Calculated properties

C10H6N8 (P21/c) / DFT-HSE06 / calculated band gap E_g 2.79 eV